First-principles data

tetragonal (P42/nmc) ZrO2 with Er on 6.25% of the cation sites and compensating vacancies on 1.56% of the O sites, clamped to the polar phase's (111) plane at 0% biaxial strain, in its own lowest orientation, one quasi-random Zr30Er2O63 cell / r²SCAN+rVV10 / mean bond length at Er sites 2.308 Å